Calculated properties

crystal  case  method  remark  E(+1/-1) − E_V(β-Ga2O3) [eV]  transition level below conduction band of β-Ga2O3 (+1/-1) [eV]  E(+1/-1) − E_V, with E_V of amorphous Al2O3 [eV]  E_CBM(a-Al2O3) − ε(+1/-1) [eV]
interstitial H near the interface of amorphous Al2O3 on β-Ga2O3(-201)  1.2 Å from interface 2 in a-Al2O3, bonded to 1 O for q = +1 and to 1 Ga for q = -1  HSE06  one site in one model; this method missed its lab check  4.04  0.15  3.33  2.11